First-principles data

Crystal	Method	Remark	0 K thermochemical limit for the reaction [eV]
the gas-phase dissociative ionization e⁻ + B(vinyl)3 → B(vinyl)2 + C2H3⁺ + 2 e⁻	B2GP-PLYP-D3(BJ)//ωB97X-D3(BJ)	not checked against measurements; spin-contaminated	13.23